First-principles data

- underdense amorphous InGaZnO4 of density 5.24 g/cm³, O atom (bonded to 2 Ga and 1 Zn; 2.64 Å from the defect) at interstitial H (charge -1; as a hydroxyl; nearest metals Zn at 2.5 Å, Ga at 2.7 Å, In at 2.9 Å, Ga at 3.3 Å and Ga at 3.6 Å): HSE06 on r2SCAN geometries (remark: such values missed their lab check; a learned potential made the glass; metals trap two of the electrons, and in HSE06 such forms are almost never as stable as charge +1; includes a lasting rearrangement of the glass) ¹⁷O C_Q 3.80 MHz